Computed values

PBEsol on rescaled r2SCAN geometries gives P at a vacancy trap on the Si sublattice of RhSi [Pnma] (remark: not checked against measurements; the lowest interstitial has a host atom off its site, which may take a high barrier to reach; in the undisturbed crystal it would dissolve less, bind to vacancies more strongly and perhaps move faster) a log10 of the vacancies per host atom needed to trap half of the P (100 °C) of -77.0, a log10 of the vacancies per host atom needed to trap half of the P (400 °C) of -42.6 and a log10 of the vacancies per host atom needed to trap half of the P (800 °C) of -26.6. DFT (r2SCAN) gives P at a vacancy trap on the N sublattice of MoN [Pnma] (remark: not checked against measurements; the small cell strains the interstitial, raising its energy) a log10 of the vacancies per host atom needed to trap half of the P (100 °C) of -58.9, a log10 of the vacancies per host atom needed to trap half of the P (400 °C) of -32.5 and a log10 of the vacancies per host atom needed to trap half of the P (800 °C) of -20.3. DFT (r2SCAN) predicts that P trapped at a vacancy of Co in CoSi2 [Fm-3m] (remark: not checked against measurements) has a log10 of the vacancies per host atom needed to trap half of the P (100 °C) of -24.7, a log10 of the vacancies per host atom needed to trap half of the P (400 °C) of -13.6 and a log10 of the vacancies per host atom needed to trap half of the P (800 °C) of -8.5.